First-principles data

With r2SCAN, we obtain for AgPdInO4 (space group Imma) (at 600 K) an a-axis lattice thermal conductivity of a single 100 nm grain of 2.5 W/mK, a κL ∥ b (within one 100 nm grain) of 1.8 W/mK and a lattice thermal conductivity along the c axis within a single 100 nm grain of 1.4 W/mK. With r2SCAN, we obtain for orthorhombic MgGeN2 (space group Pna21) a lattice dilation term of the bandgap temperature coefficient at 300 K of -0.13 meV/K, a lattice expansion contribution to the zero-point renormalization of the band gap of -70 meV and a thermal expansion (TE) correction to the static-lattice bandgap at 300 K of -88 meV. With r2SCAN+U, we obtain for ZnNi4O5 (space group Immm) (at 600 K) a frequency below which phonons contribute 50% of κL of 70 cm-1 and a frequency below which phonons contribute 90% of κL of 232 cm-1. With r2SCAN, we obtain for Sr5(AsO4)3Cl (space group P63/m) a highest lattice vibrational frequency of 882 cm-1, a centroid of the phonon DOS of 332 cm-1, a Debye temperature from the first moment of the phonon density of states of 637 K, a width of the largest phonon bandgap of 340 cm-1, a zero-point vibrational energy (ZPVE) of 61.7 meV/atom and a specific isochoric heat capacity cv at T = 298 K of 0.461 kJ/(kg K).